Simulation summary

We ran HSE06 (relaxed in HSE06) on H at an interstitial site in amorphous In-Ga-Zn oxide (In:Ga:Zn = 1:3:2 at. ratio) (remark: a learned potential made the glass; not checked against measurements; the RPA puts such levels lower in energy; some of its traps are shallow in r2SCAN, and may ionise in a larger cell) and found that its standard deviation over sites of the transition level (+1/-1) is 0.17 eV and its standard deviation over sites of the transition level (+1/-1, after any downhill hop at each charge) is 0.17 eV.

When a single indium solute atom on a substitutional site 2.2 Å below the (110) surface of tungsten is calculated with BEEF-vdW on rescaled rev-vdW-DF2 geometries (remark: the same calculation in rev-vdW-DF2 missed its lab check on pure metals), the substitution energy (In taken from gaseous InH3 minus 3/2 H2, W returned to solid W) is 0.19 eV and the segregation energy (from the like site 4.4 Å deep, negative if this site is favored) is 0.15 eV.

We ran RPBE ΔSCF on r²SCAN+rVV10 geometries on a surface Ru atom (bonded to O and 9 Ru, and to 2 C and Ru of the adsorbate; 1.0 Å below the adsorbate-free surface's top heavy atom; one of 3 alike) beside intact adsorbed tricarbonyl(1,3-cyclohexadiene)ruthenium on Ru(0001), with a quarter layer of O in hcp hollows (2×2) (coverage 0.99 per nm²) (remark: its lab check passed, but had no case like this) and found that its core-level Ru 3d5/2 binding energy (from the Fermi level, calibrated to one measured line) is 280.21 eV and its core-level Ru 3d5/2 binding-energy shift (relative to the substrate's own line) is 0.21 eV.

We ran r²SCAN+rVV10 on an inhibitor layer of trimethoxy(phenyl)silane (bound by SiPh(OMe)3 + H* → SiC8H11O2* + CH4O) on a-Al₂O₃ (7.2 OH/nm²) (1.11 nm² supercell, coverage of 0.9 molecules/nm²) (remark: one patch of a glass that a learned potential made; sensitive to the site; the slab has a lower form) and found that its highest occupied level of the slab (relative to vacuum) is -6.71 eV and its lowest unoccupied level of the slab (relative to vacuum) is -2.11 eV.

When a La dopant on a Ge site in GeSi₃ (P-4m2, tetragonal) (atomically ordered alloy) is calculated with DFT-r2SCAN, the unpaired electrons (charge +1) is 0.0, the unpaired electrons (charge 0) is 1, the unpaired electrons (charge -1) is 0.0 and the local moment on the La atom (charge 0, in its PAW sphere) is 0.04 μB.

We ran r²SCAN+rVV10 on one CH4 molecule in H-free a-SiO_xC_y with 9 at.% C (cell composition Si₄₂C₁₀O₆₄) (at the bottleneck of one simulation cell, within a ring of 12 Si, 1 C and 11 O, centered 2.7 Å from the nearest atom of the unperturbed glass, shortest contact H···O 2.16 Å) (remark: the glass is a bond-switching model) and found that its length of the hop over the barrier is 6.6 Å, its largest net move of an atom of the glass in the hop over the barrier is 0.0 Å, its barrier of that single hop from its shallower side (at coarser settings) is 0.31 eV and its barrier of that single hop from its deeper side (at coarser settings) is 0.34 eV.

We ran r²SCAN+rVV10 on the etch step *NbCl2 + *Cl → NbCl3(g) (the Nb is an adatom, and takes Cl from the terrace) on Nb(110) + 3.3 Cl nm⁻² (terrace) (cell area 1.23 nm²) and found that its zero-point correction to the activation barrier is -0.02 eV.

When the gas-phase encounter complex of MoF₆ and Si(NH₂)(OSiH₃)₃ leading to Mo(NH₂)F₅ and SiF(OSiH₃)₃ (singlet; second reactant: a molecular model of an amino group on oxide; surface modeled: silicon oxynitride) is calculated with PBE0-D3(BJ)//ωB97X-D3(BJ) (remark: not checked against measurements), the enthalpy at 298 K relative to the separated reactants is -41.4 kJ/mol.

When the reaction O-SiH3* + H2O2 → O-SiH2(OH)* + H2O (oxidant's insertion; following O-H* + SiH3(NiPr2) → O-SiH3* + HNiPr2; the grafted Si is bonded to one O of the surface) on OH-terminated α-cristobalite SiO₂(101), 4.9 single SiOH/nm² (surface supercell of 1.63 nm²) is calculated with transition-state theory on ωB97M-V//r²SCAN+rVV10 with a CCSD(T) cluster correction (remark: not checked against measurements), the log10 of the rate constant of crossing the barrier in s⁻¹ (from an intermediate, 100 °C) is -9.4, the log10 of the rate constant of crossing the barrier in s⁻¹ (from an intermediate, 200 °C) is -5.0, the log10 of the rate constant of crossing the barrier in s⁻¹ (from an intermediate, 300 °C) is -2.2 and the log10 of the rate constant of crossing the barrier in s⁻¹ (from an intermediate, 400 °C) is -0.2.

When LaPt (Cmcm, orthorhombic) (single-crystalline, (001) top surface, I ∥ [100], specularity parameter p = 0 at all surfaces) is calculated with r²SCAN + a Boltzmann size-effect model (remark: not checked against measurements; its bulk resistivity comes from a calculation that missed its lab check), the square-wire resistivity at 295 K (5 nm wide) is 37.9 μΩ cm, the square-wire resistivity at 295 K (10 nm wide) is 28.2 μΩ cm and the square-wire resistivity at 295 K (20 nm wide) is 23.5 μΩ cm.

When a Zn atom (bonded to 4 O; 3.86 Å from the defect) at interstitial H (charge +1; as a hydroxyl; nearest metals Zn at 2.2 Å, Ga at 2.5 Å, Ga at 2.8 Å, Zn at 2.8 Å and In at 3.0 Å) in amorphous indium gallium zinc oxide with an atomic ratio of In:Ga:Zn = 3:1:2 is calculated with HSE06 on r²SCAN geometries (remark: such values missed their lab check; a learned potential made the glass), the quadrupole coupling C_Q of ⁶⁷Zn is -19.6 MHz.

When Hf on Ga's site in CuAu-ordered GaAlAs2 (P-4m2) (an ordered alloy) is calculated with G₀W₀@r²SCAN + r²SCAN relaxation energies (remark: spin-orbit coupling matters here, and is left out; less sure for a partly filled d or f shell; not converged with the cell's size; not checked against measurements), the transition level above valence band (+1/0) is 1.61 eV.